DFT results

PBE+D3(BJ) run on Mo3WS4Se4 [R3m], sheet, 1 layer finished: calculated smallest direct gap = 1.620 eV
PBE+D3(BJ) run on InGa3Te2Se2 [P3m1, #156], Sn_Ga center (next to 1 Ga and 3 Se), sublattice concentration 1/12 finished: lattice constant a = 4.019 Å, lattice constant c = 16.52 Å, mean distance from the doped site to its 4 nearest neighbours = 2.680 Å, change in volume per atom = 0.746 %
DFT (r2SCAN) run on V2AlC MAX phase [P63/mmc], neutral C-on-Al antisite, 32-atom cell, from the pure elements finished: formation energy = 4.48 eV
B3LYP run on Na3PaF8 [I4/mmm, #139], Cd_Na center (site 1 of 2), sublattice concentration 1/6 (remark: doubtful: the k-mesh, or the interpolation on it, may be too coarse) finished: calculated gap between filled and empty levels = 0.394 eV
DFT-LDA run on 1T-PtSe2, two-dimensional (2D) nanosheet, 1-layer-thick film (remark: doubtful: it includes the strain energy of another functional's geometry) finished: formation energy = -0.32 eV per atom
GLLB-SC run on ZrGeSi4N8 [Pm, #6] finished: electron effective mass = 0.60 electron masses
PBE+D3(BJ) run on LiCuHf2Se5 [Cmcm], sheet, 2 layers finished: electron affinity = 4.24 eV
DFT (PBE) run on wurtzite InP [P63mc], (11-20) surface, 8.4 Å film finished: ionization energy = 5.39 eV; vs experiment: InP (phase not stated): ionisation energy 5.69 eV (photothreshold)
PBE+D3(BJ) run on Li3Mg2 [C2/m], (100) surface, 21.6 Å film (remark: doubtful: it includes the strain energy of another functional's geometry) finished: surface energy = 0.99 J/m²
DFT (PBEsol) run on alpha-LiH2N [I-4], neutral Li vacancy (4-fold site), 32-atom cell finished: net spin moment of the cell = 1 μB, largest spin moment on one atom = 0.057 μB
SevenNet-0 (machine-learned potential) run on SrCaSTe [R3m] finished: formation energy = -1.89 eV per atom
SevenNet-l3i5 (machine-learned potential) run on La8O4SeS7 [Pm] finished: bulk modulus = 56 GPa